Calculated properties

When H transfer from adsorbed CH₃OH to adsorbed acac, giving Hacac* + CH₃O*, on Rh(100) (Hacac: acetylacetone (enol), acac: acetylacetonate) is calculated with rev-vdW-DF2 (remark: not checked against measurements), the reaction energy with each species adsorbed separately is -0.39 eV.